First-principles data

At the SOGGA level, a substitutional Au impurity at the Mg site (AuMg) in rock-salt MgSe [Fm-3m] (1 of 16 replaced) shows a substitution energy of 3.69 eV.
According to DFT (r2SCAN), a substitutional Pd impurity at the Rh site (PdRh) in Cu6PtRh [P4/mmm] (1 of 4 replaced) has a substitution energy of -0.56 eV.
At the PET-OMat-S (machine-learned potential) level, a substitutional Hg impurity at the Al site (HgAl) in NbAlO4 [I41md] (1 of 6 replaced) shows a substitution energy of 8.56 eV.
At the rVV10 level, a substitutional Cl impurity at the Se site (ClSe) (3-fold site) in Sb6Se4Te5 [C2/m] (1 of 12 replaced) shows a substitution energy of -0.59 eV.
At the DFT-PBEsol level, a substitutional Zn impurity at the Pd site (ZnPd) (site 3 of 4) in Pd9MnCr2 [P4/mmm] (1 of 36 replaced) shows a substitution energy of -0.86 eV.
At the N12 level, a substitutional Te impurity at the S site (TeS) (site 2 of 3) in Pb6S5Se [P-3m1] (1 of 15 replaced) (remark: doubtful: it includes the strain energy of another functional's geometry) shows a substitution energy of 0.55 eV.
According to MACE-MPA-0 (machine-learned potential), Si substituting for P (site 1 of 5) in GaAl5P5As [Pm] (1 in 10) has a substitution energy of 2.01 eV.
According to r²SCAN+D3(BJ), S substituting for O (site 1 of 2) in Na5InO4 [Pmmn] (1 in 16) has a substitution energy of 1.22 eV.
At the r²SCAN+rVV10 level, a substitutional Cd impurity at the Fe site (CdFe) in cubic perovskite FeSrO3 (1 of 7 replaced) shows a substitution energy of 3.02 eV.
According to PET-OMAD-S (machine-learned potential), a substitutional Pb impurity at the In site (PbIn) (site 3 of 3) in SnIn8Ca2 [Cmmm] (1 of 24 replaced) has a substitution energy of 0.06 eV.
According to DFT-PBEsol, a substitutional W impurity at the Ag site (WAg) in B11 AgTi (1 of 16 replaced) has a substitution energy of 2.14 eV.
At the SevenNet-0 (machine-learned potential) level, a substitutional Re impurity at the Mg site (ReMg) in rock-salt MgO (1 of 27 replaced) shows a substitution energy of 7.71 eV.
At the DFT-PBEsol level, Al substituting for Ga in Ga6Ge5 [R-3c] (1 in 36) shows a substitution energy of 0.00 eV.
According to DFT-PBEsol, a substitutional vanadium impurity at the Nb site in AuRhNb6 [Pm-3] (1 of 24 replaced) has a substitution energy of 0.20 eV.
According to hybrid DFT (HSE06), Al substituting for Pb (next to 2 S and 4 Te) in Pb6SSeTe4 [P1] (1 in 18) (remark: doubtful: it includes the strain energy of another functional's geometry) has a substitution energy of 0.26 eV.
According to rVV10, As substituting for Se in TiPt2S5Se [P3m1] (1 in 4) has a substitution energy of 1.41 eV.